Compound  Case  Method  Remark  Isotropic ¹¹B hyperfine coupling a [MHz]  Axial ¹¹B hyperfine coupling b (A∥ = a + 2b) [MHz]
cubic BN  Cr atom occupying a B lattice site (Cr(B)), charge +1, spin 1, about Td symmetry, nucleus: B with 4 N at 1.54 to 1.57 Å, 2.62 Å from the atom with the most spin, mean of 12 alike  r2SCAN on HSE06 geometries  in a test radical the isotropic part was over 25% off the all-electron value  8.25  1.59